Calculations on rock-salt AlN co-doped with 4.17 at.% B and 4.17 at.% Lu (cation basis) (fully relaxed, single Al$_{44}$B$_{2}$Lu$_{2}$N$_{48}$ SQS) with r2SCAN+rVV10 yield a volume per cation site of 17.00 Å³.